Calculated properties

compound  space group  system  method  remark  result
tetragonal TiNbGa2As2  P4mm  -  hybrid DFT (HSE06)  -  lowest Γ-point phonon frequency excluding acoustic modes (imaginary reported as negative) 82.08 cm-1
cubic antiperovskite Ca3SnO  -  +0.75% biaxial strain in the (110) plane  optPBE-vdW  -  lowest Γ-point phonon frequency excluding acoustic modes (imaginary reported as negative) 104.9 cm-1
tetragonal Zr5Cr  P4/mmm  -  DFT (PBEsol)  -  single-crystal elastic constant C13 83.84 GPa; single-crystal elastic constant C33 128.5 GPa; single-crystal elastic constant C44 37.23 GPa; maximum site-projected spin moment 1.139 Bohr magnetons; Poisson's ratio (Voigt–Reuss–Hill average) 0.361; polycrystalline P-wave velocity 4.592 km/s
tetragonal InAlP2  P-4m2  at 0.5 GPa  GFN1-xTB (tight binding)  -  cell volume per atom 23.7 Å3/atom
monoclinic CrCuTe4  P2/m  on the lattice of CrAuTe4  DFT-LDA  -  electronic DOS in a window of about ±0.2 eV centered on the Fermi energy 0.406 states/eV per atom; spin polarization near E_F -24.93 %; maximum site-projected spin moment 2.833 Bohr magnetons
Y2Co2CSi2  C2/m  at 1.5 GPa  DFT (r2SCAN)  -  lattice parameter a 10.49 angstrom; unit-cell parameter b 3.855 angstrom; cell parameter along the c axis 6.761 angstrom; density 5.747 g/cc; average nearest-neighbor distance 2.137 angstrom; mean first-shell distance at the Co site 1.759 angstrom
MgCd3Zn2Se6  P3m1  -  hybrid DFT (HSE06)  -  cell volume per atom 26.6 Å3/atom
orthorhombic In2Al2NP3  Amm2  -  vdW-DF2  -  lowest Γ-point phonon frequency excluding acoustic modes (imaginary reported as negative) 54.25 cm-1
orthorhombic CaO2  Pna21  -1% biaxial strain in the (001) plane  DFT (PBEsol)  -  static dielectric constant 9.5
tetragonal ZnLaSn  P4/nmm  -  rSCAN  doubtful: it includes the strain energy of another functional's geometry  ΔH_f -0.64 eV atom⁻¹
Sc3SbGa4O12  P2  -  DFT (PBEsol)  -  mean high-frequency relative permittivity 4.692; directionally averaged long-wavelength refractive index 2.166
rhombohedral Sc2PbSnO6  R3  +1% biaxial strain in the (0001) plane  SevenNet-l3i5 (machine-learned potential)  without LO-TO splitting  highest Γ-point phonon frequency 614 cm-1